r²SCAN gives triclinic Ru₈Al₇MnO₃₂ (P1̄, No. 2) a ρ of 5.52 g/cc, a decomposition energy (negative if stable) of 8 meV per atom and a cohesion energy of 5.47 eV/atom.

Experimentally, OsSbS (P21/c) has a density of 10.35 g/cm³ (arsenopyrite type, 298 K, X-ray density). r²SCAN predicts that monoclinic OsSbS (P2₁/c, No. 14) has a ρ of 10.21 g/cc, a decomposition energy (negative if stable) of -56 meV per atom and a cohesion energy of 4.87 eV/atom.

r2SCAN0 gives Mg31MnO32 (Pm-3m) a ρ of 3.74 g/cc and a decomposition energy (negative if stable) of 3 meV per atom.

r²SCAN predicts that orthorhombic Sn₅Y₃ (Fdd2, No. 43) has a ρ of 6.57 g/cc, a decomposition energy (negative if stable) of 66 meV per atom, a cohesion energy of 4.21 eV/atom and a density of states at the Fermi level of 0.38 per eV per atom.

r²SCAN gives rhombohedral Al₁₀MgO₁₆ (R3m, No. 160) a ρ of 3.65 g/cc, a decomposition energy (negative if stable) of 30 meV per atom and a cohesion energy of 6.34 eV/atom.

r2SCAN+rVV10 predicts that trigonal Pt₂PdTe₆ (P3̄1m, No. 162) has a ρ of 9.38 g/cc, a decomposition energy (negative if stable) of -1 meV per atom, a cohesion energy of 3.93 eV/atom and a density of states at the Fermi level of 0.39 per eV per atom.

r²SCAN predicts that Bi2GeO5 (Cmc21) has a ρ of 8.09 g/cc, a decomposition energy (negative if stable) of 9 meV per atom and a cohesion energy of 4.36 eV/atom.

r²SCAN predicts that hexagonal Al₃PdNb₂ (P6₃/mmc, No. 194) has a ρ of 6.62 g/cc, a decomposition energy (negative if stable) of -64 meV per atom, a cohesion energy of 5.26 eV/atom and a density of states at the Fermi level of 0.24 per eV per atom.

r2SCAN+rVV10 gives Tl2ZnSiTe4 (I-42m) a ρ of 6.95 g/cc, a decomposition energy (negative if stable) of -12 meV per atom and a cohesion energy of 3.00 eV/atom.

PBE0 gives monoclinic Au₈Ag₇LiF₃₂ (C2, No. 5) (non-spin-polarized) a ρ of 6.51 g/cc.

Measurements on Te4O9 (R-3) find a density of 5.9 g/cm³ (single crystal). r2SCAN+rVV10 gives rhombohedral Te₄O₉ (R3̄, No. 148) a ρ of 5.98 g/cc, a decomposition energy (negative if stable) of -6 meV per atom and a cohesion energy of 3.84 eV/atom.

r²SCAN gives orthorhombic Sr₃TeO₄I₂ (Amm2, No. 38) a ρ of 5.04 g/cc, a decomposition energy (negative if stable) of -38 meV per atom and a cohesion energy of 4.48 eV/atom.

r²SCAN gives cubic GaCu₃ (Pm3̄m, No. 221) a ρ of 8.91 g/cc, a cohesion energy of 3.73 eV/atom and a density of states at the Fermi level of 0.277 per eV per atom.

r2SCAN+rVV10 predicts that orthorhombic NbLiN₂ (Pnma, No. 62) has a ρ of 4.54 g/cc, a decomposition energy (negative if stable) of 9 meV per atom and a cohesion energy of 5.66 eV/atom.

r2SCAN+U predicts that rhombohedral YCrB₂O₆ (R3̄, No. 148) has a ρ of 4.21 g/cc and a decomposition energy (negative if stable) of 14 meV per atom.

r²SCAN predicts that tetragonal Al₂₃Ca₁₆SbO₅₂ (I4̄, No. 82) has a ρ of 2.69 g/cc, a decomposition energy (negative if stable) of 68 meV per atom and a cohesion energy of 6.10 eV/atom.

r²SCAN predicts that Lu2MgS4 (Fd-3m) has a ρ of 5.08 g/cc, a decomposition energy (negative if stable) of -13 meV per atom and a cohesion energy of 5.32 eV/atom.

r²SCAN gives tetragonal Ga₅CoLi (P4/mmm, No. 123) a ρ of 6.51 g/cc, a decomposition energy (negative if stable) of 36 meV per atom, a cohesion energy of 3.13 eV/atom and a density of states at the Fermi level of 0.34 per eV per atom.

In experiments on FePS (P21/c), the density is 4.84 g/cm³ (arsenopyrite type, 298 K, X-ray density). r²SCAN predicts that monoclinic FePS (P2₁/c, No. 14) has a ρ of 5.06 g/cc, a decomposition energy (negative if stable) of 37 meV per atom and a cohesion energy of 4.13 eV/atom.

Experimentally, W2N (cubic, Fm-3m) has a density of 17.8 g/cm³ (298 K). r2SCAN+rVV10 gives hexagonal W₂N (P6₃/mmc, No. 194) a ρ of 17.55 g/cc, a decomposition energy (negative if stable) of 55 meV per atom, a cohesion energy of 7.50 eV/atom and a density of states at the Fermi level of 0.53 per eV per atom.

r2SCAN+rVV10 gives MnSi2Te4 (R-3m) a ρ of 5.76 g/cc, a decomposition energy (negative if stable) of 121 meV per atom, a cohesion energy of 3.41 eV/atom and a density of states at the Fermi level of 0.28 per eV per atom.

r²SCAN predicts that hexagonal IrCoTa (P6₃/mmc, No. 194) has a ρ of 17.21 g/cc, a decomposition energy (negative if stable) of 1 meV per atom, a cohesion energy of 7.04 eV/atom and a density of states at the Fermi level of 0.58 per eV per atom.

r²SCAN gives cubic AlRbO₂ (Fd3̄m, No. 227) a ρ of 3.71 g/cc, a decomposition energy (negative if stable) of 21 meV per atom and a cohesion energy of 5.27 eV/atom.

r2SCAN+rVV10 gives CsThSe2 (P63/mmc) a ρ of 6.55 g/cc, a decomposition energy (negative if stable) of 30 meV per atom, a cohesion energy of 4.89 eV/atom and a density of states at the Fermi level of 0.68 per eV per atom.

r2SCAN+rVV10 predicts that trigonal GeAs₄Se₇ (P3̄m1, No. 164) has a ρ of 5.60 g/cc, a decomposition energy (negative if stable) of 59 meV per atom and a cohesion energy of 3.05 eV/atom.

r²SCAN predicts that hexagonal Co₆TiP₄ (P6̄m2, No. 187) has a ρ of 7.16 g/cc, a decomposition energy (negative if stable) of 32 meV per atom, a cohesion energy of 4.86 eV/atom and a density of states at the Fermi level of 0.32 per eV per atom.

r2SCAN+rVV10 predicts that Ca2In2S5 (P-3m1) has a ρ of 3.48 g/cc, a decomposition energy (negative if stable) of 40 meV per atom and a cohesion energy of 4.28 eV/atom.

r²SCAN gives triclinic Sn₇Pt₈PdS₈ (P1, No. 1) a ρ of 9.88 g/cc, a decomposition energy (negative if stable) of 95 meV per atom and a cohesion energy of 4.54 eV/atom.

r²SCAN gives Hf6CoAl2 (P-62m) a ρ of 11.27 g/cc, a decomposition energy (negative if stable) of -9 meV per atom, a cohesion energy of 5.90 eV/atom and a density of states at the Fermi level of 1.02 per eV per atom.

r2SCAN+rVV10 predicts that K2Se2 (P-62m) has a ρ of 2.90 g/cc and a cohesion energy of 2.92 eV/atom.

r²SCAN gives orthorhombic HgDyRbTe₃ (Cmcm, No. 63) a ρ of 6.38 g/cc and a decomposition energy (negative if stable) of 3 meV per atom.

r²SCAN predicts that monoclinic Al₂Fe₈Si (C2/m, No. 12) has a ρ of 6.66 g/cc, a decomposition energy (negative if stable) of 41 meV per atom, a cohesion energy of 4.64 eV/atom and a density of states at the Fermi level of 0.58 per eV per atom.